* K4IBr2Cl (Imma, No. 74): r2SCAN+rVV10 number of 3p electrons per potassium atom in filled states 6.0, mean energy of the filled potassium 3p states measured from the valence band edge -11.95 eV, number of 5p electrons per iodine atom in filled states 5.7, mean energy of the filled iodine 5p states measured from the valence band edge -0.49 eV, number of 4p electrons per bromine atom in filled states 5.8, mean energy of the filled bromine 4p states measured from the valence band edge -0.98 eV
* Pd5PtCu6 (Cmmm, No. 65): r²SCAN number of 4d electrons per palladium atom in filled states 9.5, occupied Pd 4d band centre relative to EF -2.38 eV, number of 5d electrons per platinum atom in filled states 9.2, occupied Pt 5d band centre relative to EF -2.71 eV, number of 3d electrons per copper atom in filled states 9.7, occupied Cu 3d band centre relative to EF -2.00 eV
* Cs2SnTe3 (P-1, No. 2): r2SCAN+rVV10 number of 5p electrons per cesium atom in filled states 6.0, mean energy of the filled cesium 5p states measured from the valence band edge -8.05 eV, number of 5s electrons per tin atom in filled states 1.3, mean energy of the filled tin 5s states measured from the valence band edge -7.52 eV, number of 5p electrons per tin atom in filled states 2.3, number of 5s electrons per tellurium atom in filled states 1.8
* ScMg2Hf (P4mm, No. 99): r²SCAN number of 3d electrons per scandium atom in filled states 2.0, occupied Sc 3d band centre relative to EF -0.97 eV, number of 5d electrons per hafnium atom in filled states 3.4, occupied Hf 5d band centre relative to EF -1.15 eV
* Ba3Ag3InTe6 (Cmc21): r2SCAN+rVV10 number of 5p electrons per indium atom in filled states 1.8, number of 5s electrons per tellurium atom in filled states 1.8, mean energy of the filled tellurium 5s states measured from the valence band edge -10.66 eV, number of 5p electrons per tellurium atom in filled states 5.0, mean energy of the filled tellurium 5p states measured from the valence band edge -2.04 eV
* Sc6CrGa2 (P-62m, No. 189): r²SCAN number of 3d electrons per scandium atom in filled states 1.8, occupied Sc 3d band centre relative to EF -1.31 eV, number of 3d electrons per chromium atom in filled states 5.0, occupied Cr 3d band centre relative to EF -2.14 eV, number of 4s electrons per gallium atom in filled states 1.3, occupied Ga 4s band centre relative to EF -6.28 eV
* KTiF4 (Pnma, No. 62): r2SCAN+U number of 3p electrons per potassium atom in filled states 6.0, mean energy of the filled potassium 3p states measured from the valence band edge -13.25 eV, number of 3d electrons per titanium atom in filled states 1.9, mean energy of the filled titanium 3d states measured from the valence band edge -3.51 eV, number of 2p electrons per fluorine atom in filled states 5.6, mean energy of the filled fluorine 2p states measured from the valence band edge -5.55 eV
* TiCo4Ga (F-43m, No. 216): r²SCAN number of 4p electrons per gallium atom in filled states 2.8, occupied Ga 4p band centre relative to EF -3.90 eV